{"formula": "Pb2CoWO6 (lead cobalt tungstate)", "sg": "C2/m", "case": "Cr_Co, substitution level 1/4", "xc": "r²SCAN", "remark": "not the ground state", "a-axis lattice constant [Å]": 9.769, "lattice constant b [Å]": 5.591, "c-axis length [Å]": 5.634, "average distance from the dopant site to its 6 nearest neighbors [Å]": 2.010, "volume change per atom [%]": -0.699}
{"formula": "Ru2Nb2C3", "sg": "P-1", "xc": "r²SCAN", "a-axis lattice constant [Å]": 3.225, "lattice constant b [Å]": 5.215, "c-axis length [Å]": 5.402, "volumetric mass density [g/cc]": 8.446, "average nearest-neighbor distance [Å]": 2.088, "mean separation ⟨d⟩ between niobium and its 5 closest neighbors [Å]": 2.237}